[the study of doping limits (r²SCAN+rVV10, against HSE06's band edges)] NaAlP₂S₆ (Fdd2): n-type doping limit below the conduction-band bottom = 1.24 eV, p-type doping limit above the valence-band top = 0.80 eV
[the study of doping limits (r²SCAN+rVV10, against HSE06's band edges)] Ag2SiS3 (Cmc21): n-type doping limit below the conduction-band bottom = 1.09 eV, p-type doping limit above the valence-band top = -0.27 eV
[the study of doping limits (r²SCAN+rVV10, against HSE06's band edges)] cadmium beryllium selenide (Cd₃BeSe₄) (P4̄3m): n-type doping limit below the conduction-band bottom = -0.28 eV, p-type doping limit above the valence-band top = -0.16 eV
[the study of doping limits (r²SCAN, against HSE06's band edges)] ordered In₀.₇₅Ga₁.₂₅O₃ (Ia3̄d): n-type doping limit below the conduction-band bottom = -1.24 eV
[the study of doping limits (r²SCAN+rVV10, against HSE06's band edges)] beta-NaFeO2-type LiInS₂: n-type doping limit below the conduction-band bottom = 0.01 eV, p-type doping limit above the valence-band top = 0.85 eV, higher doping limit = 0.85 eV
[the study of doping limits (r²SCAN+rVV10, against HSE06's band edges)] MgCN2 (R-3m): n-type doping limit below the conduction-band bottom = 0.74 eV, p-type doping limit above the valence-band top = 0.98 eV
[the study of doping limits (r²SCAN, against HSE06's band edges)] half-Heusler LiAlSi: n-type doping limit below the conduction-band bottom = -0.45 eV, p-type doping limit above the valence-band top = -0.35 eV, lower doping limit = -0.45 eV
[the study of doping limits (r²SCAN, against HSE06's band edges)] strontium lanthanum indium oxide (SrLaInO₄) (Pca2₁): n-type doping limit below the conduction-band bottom = 1.50 eV, p-type doping limit above the valence-band top = 1.56 eV
[the study of doping limits (r²SCAN+rVV10, against HSE06's band edges)] calcium aluminum nitride (Ca₃Al₃N₅) (P1̄): n-type doping limit below the conduction-band bottom = 0.14 eV
[the study of doping limits (r²SCAN+rVV10, against HSE06's band edges)] sodium zinc sulfide (Na₂ZnS₂) (Ibam): n-type doping limit below the conduction-band bottom = 0.79 eV, p-type doping limit above the valence-band top = 0.22 eV, higher doping limit = 0.79 eV
[the study of doping limits (r²SCAN+rVV10, against HSE06's band edges)] geikielite (MgTiO₃) (R3̄): n-type doping limit below the conduction-band bottom = 0.37 eV, p-type doping limit above the valence-band top = 2.03 eV
[the study of doping limits (r²SCAN, against HSE06's band edges)] BaPbO3 (Imma): n-type doping limit below the conduction-band bottom = -2.13 eV, p-type doping limit above the valence-band top = 1.10 eV
[the study of doping limits (r²SCAN, against HSE06's band edges)] calcium yttrium sulfide (CaY₂S₄) (Pnma): n-type doping limit below the conduction-band bottom = -0.19 eV, p-type doping limit above the valence-band top = 0.94 eV
[the study of doping limits (r²SCAN+rVV10, against HSE06's band edges)] Ba2ZnN2 (I4/mmm): n-type doping limit below the conduction-band bottom = -0.71 eV, p-type doping limit above the valence-band top = 0.78 eV
[the study of doping limits (r²SCAN+rVV10, against HSE06's band edges)] CsGeTaS5 (P-1): n-type doping limit below the conduction-band bottom = -0.34 eV
[the study of doping limits (r²SCAN, against HSE06's band edges)] rubidium silver zirconium telluride (RbAgZrTe₃) (P2₁/m): n-type doping limit below the conduction-band bottom = -0.267 eV, p-type doping limit above the valence-band top = -0.47 eV
[the study of doping limits (r²SCAN, against HSE06's band edges)] zinc tin oxide (Zn₂Sn₃O₈) (P6₃mc): n-type doping limit below the conduction-band bottom = -0.76 eV, p-type doping limit above the valence-band top = 2.08 eV
[the study of doping limits (r²SCAN, against HSE06's band edges)] lanthanum tantalum oxide (LaTa₃O₉) (Pnma): n-type doping limit below the conduction-band bottom = 0.01 eV, p-type doping limit above the valence-band top = 1.63 eV
[the study of doping limits (r²SCAN+rVV10, against HSE06's band edges)] Sb2SiTe4 (R-3m): n-type doping limit below the conduction-band bottom = 0.824 eV, p-type doping limit above the valence-band top = 0.56 eV
[the study of doping limits (r²SCAN, against HSE06's band edges)] Zn₂AlO₂N (Cmc2₁): n-type doping limit below the conduction-band bottom = 0.30 eV, p-type doping limit above the valence-band top = 1.92 eV, lower doping limit = 0.30 eV
[the study of doping limits (r²SCAN+rVV10, against HSE06's band edges)] ZnAlAsS (R3m): n-type doping limit below the conduction-band bottom = 0.75 eV
[the study of doping limits (r²SCAN+rVV10, against HSE06's band edges)] SnGeTe₃ (P2₁/c): n-type doping limit below the conduction-band bottom = -0.27 eV
[the study of doping limits (r²SCAN+rVV10, against HSE06's band edges)] Cu₂In₂SeS₃ (C2): n-type doping limit below the conduction-band bottom = -0.19 eV, p-type doping limit above the valence-band top = -0.20 eV
[the study of doping limits (r²SCAN, against HSE06's band edges)] lithiowodginite (LiTa₃O₈): n-type doping limit below the conduction-band bottom = 0.01 eV, p-type doping limit above the valence-band top = 2.14 eV